Simulation summary

planar-constrained hexagonal h-Al0.75Sc0.25N with 4.17% of the cations replaced by Mg and 4.17% by Si, stress-free, one quasi-random Al32Sc12Si2Mg2N48 cell; r²SCAN+rVV10; effective coordination number (ECN) of Mg 4.7; mean Mg bond length 2.094 angstrom; effective coordination number (ECN) of N 4.5; mean N bond length 1.991 angstrom
Al-substituted Zn0.67Mg0.33O in the zinc blende structure, 4.17% of cation sites, charge-balanced by empty cation sites (2.08% of cation sites), stress-free, one quasi-random Zn29Mg16Al2O48 cell; r²SCAN+rVV10; effective coordination number (ECN) of Mg 4.0; mean Mg bond length 1.958 angstrom; effective coordination number (ECN) of Zn 3.9; mean Zn bond length 1.968 angstrom; effective coordination number (ECN) of Al 4.0; mean Al bond length 1.782 angstrom